Formula & Symmetry & Theory & Energy of mixing from LiGaSTe and LiGaSSe in the Cc structure [meV/atom] \\
\hline
Ga4Li4S4TeSe3 & P1, triclinic & hybrid DFT (HSE06) & 4.978 \\